Calculations on M'-LuTaO4 in P2/c, No. 13 (+2.4% biaxial strain in the (100) plane) with HLE17 yield a calculated minimum direct band gap of 4.534 eV.